Simulation summary

We ran transition-state theory on optB88-vdW//r²SCAN+rVV10 on Ge2H6 adsorbed on Si0.5Ge0.5(100)-(2×1), with one H on each dimer atom (1.22 nm² cell) (remark: not checked against measurements; one random arrangement of the alloy) and found that its log10 k_des (k_des in s⁻¹) for desorption of the intact molecule at 150 °C is 11.5, its log10 k_des (k_des in s⁻¹) for desorption of the intact molecule at 250 °C is 12.4 and its log10 k_des (k_des in s⁻¹) for desorption of the intact molecule at 350 °C is 12.9.
We ran transition-state theory on optB88-vdW//r²SCAN+rVV10 on (cyclopentadienyl)tris(dimethylamido)hafnium adsorbed on a full inhibitor layer of butylphosphonic acid (bound by BuPO3H2 → PC4H10O3* + ½ H2; 5.7 per nm²), less one molecule per cell, on bare (0001) face of ruthenium (1.57 nm² cell) (remark: not checked against measurements; the reference layer relaxed to a lower form; with estimated vibrations) and found that its log10 k_des (k_des in s⁻¹) for desorption of the intact molecule at 150 °C is 10.2, its log10 k_des (k_des in s⁻¹) for desorption of the intact molecule at 250 °C is 11.9 and its log10 k_des (k_des in s⁻¹) for desorption of the intact molecule at 350 °C is 13.1.